First-principles data

Calculations on the (100) surface of FeCoAs₂ [Pmn2₁] (film 6.8 angstroms in thickness) with PBE (remark: doubtful) yield a density of electronic states g(E) within roughly 0.2 eV on either side of the Fermi level of 1.127 states/eV per atom.